Crystal & System & Theory & Remark & E(solute at its most stable site on either fracture surface) − E(solute on a substitutional site in bulk Al) [eV] \\
\hline
Hg at the fcc Al Σ5 (210)[001] symmetric tilt GB & A = 0.89 nm² per solute & DFT (r2SCAN) & not checked against measurements & -1.12 \\